Within r²SCAN+rVV10 shifted to the HSE06 gap, rhombohedral I6In2NaPm (space group R3, rhombohedral) (remark: 4f levels left out) is found to have a photon energy at which the direct absorption coefficient reaches 1 μm⁻¹ of 3.35 eV, a computed offset of the absorption onset above the band gap of 0.10 eV, a photon energy at which the direct absorption coefficient reaches 10 μm⁻¹ of 3.44 eV, a direct-transition absorption coefficient α(589 nm) of 0.00 per μm and an ideal solar cell efficiency for a 0.5 μm thick absorber with direct absorption only of 1.9 %. tetragonal lithium aluminum iodide (space group I-4, tetragonal) was studied in r²SCAN+rVV10 shifted to the HSE06 gap, where its photon energy at which the direct absorption coefficient reaches 1 μm⁻¹ equals 4.75 eV, its computed offset of the absorption onset above the band gap equals 0.19 eV, its photon energy at which the direct absorption coefficient reaches 10 μm⁻¹ equals 4.93 eV, its direct-transition absorption coefficient α(589 nm) equals 0.00 per μm and its ideal solar cell efficiency for a 0.5 μm thick absorber with direct absorption only equals 0.0 %. Within r²SCAN+rVV10 shifted to the HSE06 gap, trigonal Br6KLiNp (space group P-31c, trigonal) is found to have a photon energy at which the direct absorption coefficient reaches 1 μm⁻¹ of 3.23 eV, a computed offset of the absorption onset above the band gap of 0.05 eV, a photon energy at which the direct absorption coefficient reaches 10 μm⁻¹ of 3.82 eV, a direct-transition absorption coefficient α(589 nm) of 0.00 per μm and an ideal solar cell efficiency for a 0.5 μm thick absorber with direct absorption only of 1.1 %. orthorhombic AlGeO5Y (space group Pbam, orthorhombic) was studied in r²SCAN shifted to the HSE06 gap, where its photon energy at which the direct absorption coefficient reaches 1 μm⁻¹ equals 5.99 eV, its computed offset of the absorption onset above the band gap equals 0.04 eV, its photon energy at which the direct absorption coefficient reaches 10 μm⁻¹ equals 6.74 eV, its direct-transition absorption coefficient α(589 nm) equals 0.00 per μm and its ideal solar cell efficiency for a 0.5 μm thick absorber with direct absorption only equals 0.0 %. orthorhombic Ag2CsI4Tl (space group I222, orthorhombic) was studied in r²SCAN+rVV10 shifted to the HSE06 gap, where its photon energy at which the direct absorption coefficient reaches 1 μm⁻¹ equals 3.45 eV, its computed offset of the absorption onset above the band gap equals 0.27 eV, its photon energy at which the direct absorption coefficient reaches 10 μm⁻¹ equals 3.69 eV, its direct-transition absorption coefficient α(589 nm) equals 0.00 per μm and its ideal solar cell efficiency for a 0.5 μm thick absorber with direct absorption only equals 1.3 %. tetragonal I5K4Tl (space group I4/m, tetragonal) was studied in r²SCAN shifted to the HSE06 gap with spin–orbit coupling, where its photon energy at which the direct absorption coefficient reaches 1 μm⁻¹ equals 3.58 eV, its computed offset of the absorption onset above the band gap equals 0.00 eV, its photon energy at which the direct absorption coefficient reaches 10 μm⁻¹ equals 3.58 eV, its direct-transition absorption coefficient α(589 nm) equals 0.00 per μm and its ideal solar cell efficiency for a 0.5 μm thick absorber with direct absorption only equals 1.0 %. Within r²SCAN shifted to the HSE06 gap, triclinic ClCuGdO6Se2 (space group P-1, triclinic) is found to have a photon energy at which the direct absorption coefficient reaches 1 μm⁻¹ of 3.66 eV, a computed offset of the absorption onset above the band gap of 0.02 eV, a photon energy at which the direct absorption coefficient reaches 10 μm⁻¹ of 4.90 eV, a direct-transition absorption coefficient α(589 nm) of 0.00 per μm and an ideal solar cell efficiency for a 0.5 μm thick absorber with direct absorption only of 0.6 %. Within r²SCAN+rVV10 shifted to the HSE06 gap, triclinic Cl8Ge2NaSc (space group P-1, triclinic) is found to have a photon energy at which the direct absorption coefficient reaches 1 μm⁻¹ of 4.05 eV, a computed offset of the absorption onset above the band gap of 0.06 eV, a photon energy at which the direct absorption coefficient reaches 10 μm⁻¹ of 4.28 eV, a direct-transition absorption coefficient α(589 nm) of 0.00 per μm and an ideal solar cell efficiency for a 0.5 μm thick absorber with direct absorption only of 0.0 %.